compound	symmetry	case	method	remark	log₁₀ cv for 50% I trapping at 100 °C (cv in vacancies per host atom)	log₁₀ cv for 50% I trapping at 400 °C (cv in vacancies per host atom)	log₁₀ cv for 50% I trapping at 800 °C (cv in vacancies per host atom)
cubic Ni3Si	Pm-3m, cubic	iodine trapped by the nickel vacancy	r2SCAN+rVV10 on rescaled r2SCAN geometries	not checked against measurements; the lowest interstitial has a host atom off its site, which may take a high barrier to reach; the whole cell distorts with the interstitial, so it may depend much on the cell's size; the small cell strains the interstitial, raising its energy	-61.5	-33.7	-20.8
tetragonal Ti2N	P4_2/mnm, tetragonal	iodine trapped by the nitrogen vacancy	PBEsol on rescaled r2SCAN geometries	not checked against measurements; the lowest interstitial has a host atom off its site, which may take a high barrier to reach; in the undisturbed crystal it would dissolve less, bind to vacancies more strongly and perhaps move faster; the small cell strains the interstitial, raising its energy	-18.2	-10.3	-6.6